Q: What does r²SCAN+rVV10 give for Fm-3m Ag(111) on Pnma LaBO3(011)?
A: The shortest distance across is 2.57 Å and the interface dipole is 1.47 eV.

Q: What does r²SCAN+rVV10 give for a technetium(0001)/aluminum fluoride (0001) junction?
A: The shortest distance across is 2.25 Å and the interface dipole is -2.21 eV.